Simulation summary

[BEEF-vdW] LiNb₁₃O₃₃ [C2/m], shear strain of +0.75% between the [100] and [010] directions (remark: doubtful: the cells may differ in a second way, such as a distortion that only some of them made, so their differences needn't come from the stated change): m_h* (harmonic average over directions) = 8.081 m0
[rSCAN] K₂HgSnS₄ [C2]: m_h* (harmonic average over directions) = 2.009 m0
[PBEsol] PbTiGeO₅ [C2/c]: m_h* (harmonic average over directions) = 0.796 m0
[PBEsol+D3(BJ)] C₄H₆ [C2/m] (remark: doubtful): m_h* (harmonic average over directions) = 1.329 m0
[SCAN+rVV10] K2HfPoO6 [Fm-3m] (remark: doubtful): m_h* (harmonic average over directions) = 1.417 m0
[r2SCAN] Pb₂MgZnS₄ [Pmm2]: m_h* (harmonic average over directions) = 0.408 m0
[r2SCAN] CaInI₃ [R3m] (remark: doubtful): m_h* (harmonic average over directions) = 1.174 m0
[MGGAC] AgH₂OCl [Pmma] (remark: doubtful): m_h* (harmonic average over directions) = 1.160 m0
[SCAN+rVV10] Cu₂CdGeS₃Se [Cm]: m_h* (harmonic average over directions) = 0.317 m0
[PBEsol] BeCd₃S₄ [I4̄2m], under uniaxial strain of +2% in the [110] direction: m_h* (harmonic average over directions) = 0.380 m0, E(ε) − E(0) = 1.721 meV/atom, σ (uniaxial, tension positive) = 1.355 GPa
[LDA] C7H6Cl4N2O2 [Cc], at 4 GPa: m_h* (harmonic average over directions) = 5.095 m0
[PBEsol] MgCdZn4Se6 [P3m1]: m_h* (harmonic average over directions) = 0.341 m0
[r2SCAN+rVV10] CH₃N₃O₂S [P1̄], under uniaxial strain of +3% in the [001] direction: m_h* (harmonic average over directions) = 5.329 m0, E(ε) − E(0) = 0.193 meV/atom, σ (uniaxial, tension positive) = 0.238 GPa
[r2SCAN] LiTlTiF6 [P312]: m_h* (harmonic average over directions) = 1.309 m0
[LDA] cubic boron arsenide [F4̄3m]: m_h* (harmonic average over directions) = 0.233 m0
[r2SCAN] Sc₃IrO₆ [R3̄] (remark: doubtful): m_h* (harmonic average over directions) = 2.348 m0
[vdW-DF-C09] InCuTiCl₆ [P312] (remark: doubtful: the gap is so narrow that the bands may be inverted): m_h* (harmonic average over directions) = 0.794 m0
[PBEsol] InScB₂N₄ [I4̄2m] (remark: doubtful): m_h* (harmonic average over directions) = 1.408 m0
[rev-vdW-DF2] GaAl2S3 [C2/m]: m_h* (harmonic average over directions) = 1.246 m0
[TASK] Zn2SnSiO6 [R3], on the lattice of Zn2SnGeO6 (remark: doubtful): m_h* (harmonic average over directions) = 2.834 m0
[MS1] tin(II) bromide [Pnma], under uniaxial strain of -3% in the [001] direction (remark: doubtful): m_h* (harmonic average over directions) = 0.820 m0
[LDA] InAlPAs [P3m1]: m_h* (harmonic average over directions) = 0.175 m0
[r2SCAN+D3(BJ)] skippenite (Bi₂Se₂Te) [R3̄m], under uniaxial strain of +3.6% in the [0001] direction (remark: doubtful: two programs disagree under rev-vdW-DF2): m_h* (harmonic average over directions) = 0.597 m0
[vdW-DF-C09] GeBi₂Te₄ [R3̄m], ε_biax = +2% in the (101̄0) plane, all other strains zero: m_h* (harmonic average over directions) = 0.099 m0, E(ε) − E(0) = 7.828 meV/atom, average in-plane stress (σ_xx + σ_yy)/2 (tensile > 0) = 1.791 GPa
[rev-vdW-DF2] Sc₂H₂IBr₃ [P3m1] (remark: doubtful: two programs disagree under rev-vdW-DF2): m_h* (harmonic average over directions) = 1.102 m0
[r2SCAN] K4Li2AlGaP4 [I222], +1.5% biaxial strain in the (001) plane: m_h* (harmonic average over directions) = 1.822 m0, E(ε) − E(0) = 1.973 meV/atom, average in-plane stress (σ_xx + σ_yy)/2 (tensile > 0) = 0.959 GPa
[PBEsol] RbKC₂O₂ [Cmcm], under uniaxial strain of -3% in the [010] direction (remark: doubtful): m_h* (harmonic average over directions) = 2.282 m0
[HSE06] Cu2HgSiSeS2Te [Cm], +3% uniaxial strain along [001] (remark: doubtful): m_h* (harmonic average over directions) = 0.697 m0
[PBEsol+D3] ordered LiBr₀.₅I₀.₅ [P4/mmm] (remark: doubtful): m_h* (harmonic average over directions) = 0.784 m0
[WC] Cd₃Mg₃SSe₅ [P3m1]: m_h* (harmonic average over directions) = 0.377 m0
[r2SCAN] Ga₆AlInAs₇Sb [Cm], under uniaxial strain of -1.5% in the [001] direction: m_h* (harmonic average over directions) = 0.151 m0, E(ε) − E(0) = 1.987 meV/atom, σ (uniaxial, tension positive) = -1.686 GPa
[r2SCAN] Al₇NP₃As₃ [R3m]: m_h* (harmonic average over directions) = 0.376 m0